When Mn on Ti's site in TiSi2 [Fddd] (with a the shortest axis and c the longest) is calculated with r2SCAN (remark: not checked against measurements; it's magnetic in only some functionals), the formation energy relative to that of Mn's most stable site (extreme Ti-rich limit, where a native defect costs no energy) is 0.97 eV, the formation energy relative to that of Mn's most stable site (extreme Si-rich limit, where a native defect costs no energy) is 0.00 eV and the formation energy relative to that of Mn's most stable site (chemical potentials midway between their two extremes) is 0.00 eV.
We ran r2SCAN on Mn on Co's site in CoSi [P213] (remark: not checked against measurements; it's magnetic in only some functionals) and found that its formation energy relative to that of Mn's most stable site (extreme Co-rich limit, where a native defect costs no energy) is 1.35 eV, its formation energy relative to that of Mn's most stable site (extreme Si-rich limit, where a native defect costs no energy) is 0.00 eV and its formation energy relative to that of Mn's most stable site (chemical potentials midway between their two extremes) is 0.00 eV.
We ran r2SCAN on manganese at the cobalt position in CoSi2 (cobalt disilicide) [Fm-3m, #225] (remark: not checked against measurements) and found that its formation energy relative to that of Mn's most stable site (extreme Co-rich limit, where a native defect costs no energy) is 1.44 eV, its formation energy relative to that of Mn's most stable site (extreme Si-rich limit, where a native defect costs no energy) is 0.50 eV and its formation energy relative to that of Mn's most stable site (chemical potentials midway between their two extremes) is 0.97 eV.